GGA-PBEsol run on ordered Cd0.5Zn0.5S (110) [No. 26], thickness t = 3.4 Å finished: electron affinity (EA) = 3.54 eV
r2SCAN meta-GGA run on InPt2La2 [No. 127], Ga replacing In (Ga_In), substituted fraction x = 1/6 finished: D(E) averaged from about 0.4 eV below to about 0.4 eV above EF = 0.601 states/eV per atom